cyclo-C(CH₂CH₃)CH₂CH₂CH₂CH₂CH_ads at the Mo(321) surface / optB88-vdW//rev-vdW-DF2 (remark: the same calculation in rev-vdW-DF2 missed its lab check on binding energies) / free energy of adsorption with harmonic vibrational contributions at 200 °C and 10 Pa -0.55 eV / free energy of adsorption with harmonic vibrational contributions at 300 °C and 10 Pa -0.25 eV / free energy of adsorption with harmonic vibrational contributions at 400 °C and 10 Pa 0.04 eV